DFT results

Task: estimate the r²SCAN result for a Ba$_3$Mg$_4$La(110) slab in #123 (11.7 Å film).
Answer: surface energy σ 0.51 J m-2

Q: What does SevenNet-l3i5 (machine-learned potential) give for a neutral Al-on-Sb antisite in Ga$_2$Al$_2$P$_3$Sb in #156 (32-atom cell, from the pure elements)?
A: The defect formation energy is 0.85 eV.

Task: estimate the PET-OMAD-S (machine-learned potential) result for a neutral Pt-on-Au antisite in RhPt$_6$Au in #123 (32-atom cell, from the pure elements).
Answer: defect formation energy -0.24 eV

Task: estimate the r2SCAN+D3(BJ) result for Sr on the Ca site (14-fold site) in Ca$_9$Sn$_3$O$_2$ in #164 (1 in 18).
Answer: calculated maximum gap around the Fermi energy 0.291 eV and calculated occupied-unoccupied gap 0.291 eV

Q: What does TPSS give for a neutral Sc-on-Al antisite (site 3 of 4) in ScAl$_2$N$_3$ in #156 (48-atom cell, from the pure elements) (remark: doubtful: it includes the strain energy of another functional's geometry)?
A: The defect formation energy is -0.08 eV.

Task: estimate the DFT-LDA result for a Ga$_5$Ge(100) slab in #65 (11.7 Å film).
Answer: surface energy σ 0.59 J m-2

Q: What does GGA-PBEsol give for an Au$_4$Cu$_5$Zn(010) slab in #12 (3.9 Å film)?
A: The surface energy σ is 1.44 J m-2.

Task: estimate the GGA-PBEsol result for Sc$_4$Ru$_3$In in #123.
Answer: density of states N(E) averaged over approximately E$_F$ ± 0.4 eV 0.523 states/eV per atom

Task: estimate the DFT-LDA result for the (010) surface of Ag3InSn2 in Cmcm (12.8 Å film).
Answer: work function 4.48 eV

Q: What does HSE give for BaH$_2$O$_7$Cl$_2$ in #15?
A: The calculated maximum gap around the Fermi energy is 7.239 eV and the calculated occupied-unoccupied gap is 7.239 eV.

Task: estimate the mBEEF result for a sheet of TiSnPt2Se8 in Cm (2 layers).
Answer: electron affinity (EA) 4.98 eV

Task: estimate the HSE06+D3(BJ) result for I on the Te site (site 1 of 4) in ditellurium bromide in #62 (1 in 32) (remark: doubtful: the cell isn't fully relaxed).
Answer: calculated occupied-unoccupied gap 0.000 eV

Task: estimate the HSEsol result for a Zr$_2$PtSi$_2$Ge(100) slab in #31 (8.1 Å film).
Answer: density of states N(E) averaged over approximately E$_F$ ± 0.2 eV 0.331 states/eV per atom

Q: What does r²SCAN give for a neutral Co-on-Sc antisite in Sc$_2$CoAl$_3$ in #194 (36-atom cell, from the pure elements)?
A: The defect formation energy is 1.61 eV.

Q: What does vdW-DF3-opt1 give for Ge on the Ga site in ScIrGa in #62 (1 in 8) (remark: doubtful: it includes the strain energy of another functional's geometry)?
A: The substitution energy E$_{sub}$ is -0.11 eV.

Task: estimate the HSE result for Hg on the Zn site in Cu$_6$Zn in #148 (1 in 4).
Answer: substitution energy E$_{sub}$ 0.62 eV

Task: estimate the r²SCAN result for Sn on the Ga site (next to 8 Ga and 4 La) in LaScGa$_6$ in #123 (1 in 24).
Answer: density of states N(E) averaged over approximately E$_F$ ± 0.4 eV 0.406 states/eV per atom

Task: estimate the r²SCAN result for Au$_2$Ag in #141.
Answer: density of states N(E) averaged over approximately E$_F$ ± 0.4 eV 0.290 states/eV per atom

Task: estimate the SevenNet-0 (machine-learned potential) result for CaMgGe$_4$O$_{10}$ in #26.
Answer: average volume per atom 10.9 Å³ per atom

Q: What does SG4 give for a neutral Al monovacancy (site 2 of 3) in Ba$_7$Al$_{10}$ in #166 (34-atom cell, Ba-rich) (remark: doubtful: it includes the strain energy of another functional's geometry)?
A: The defect formation energy is 1.07 eV.

Task: estimate the GGA-PBEsol result for a neutral Nb-on-W antisite (next to 2 Nb, 2 Ta and 4 W) in ordered Ta$_{0.6}$Nb$_{0.4}$W in #10 (40-atom cell, from the pure elements).
Answer: defect formation energy 0.13 eV

Task: estimate the r2SCAN0 result for Se on the F site (site 3 of 3) in Ruddlesden-Popper K$_3$Ni$_2$F$_7$ (1 in 14) (remark: not the ground state; doubtful).
Answer: calculated maximum gap around the Fermi energy 2.434 eV

Task: estimate the r²SCAN result for a neutral lithium interstitial in Mg2CoWO6 in #146 (40-atom supercell).
Answer: cell spin magnetic moment 11 μB and maximum spin magnetic moment on a single atom 2.562 μB

Q: What does GGA-PBEsol give for a Sr$_4$Cu$_2$Al$_3$(110) slab in #12 (11.7 Å film)?
A: The surface energy σ is 0.84 J m-2.